Crystal	Space group	Case	Theory	Remark	Density of states within about 0.2 eV of the Fermi level [states/eV per atom]
As$_{4}$P$_{3}$I$_{3}$	Cm	two-dimensional (2D) nanosheet, 4-layer	PBE+D3(BJ)	-	0.338
NaSn$_{2}$As$_{2}$	R$\bar{3}$m	(11$\bar{2}$0)-oriented surface, 6.1 Å slab	DFT (PBE)	-	0.883
Pt3Au2Cu	C2/m	(100) surface, 4.3 Å film	BLYP	doubtful	0.923
Hf$_{3}$Zr$_{2}$TiN$_{6}$	C2/m	(100)-oriented surface, 4.7 Å slab	DFT (PBEsol)	-	0.626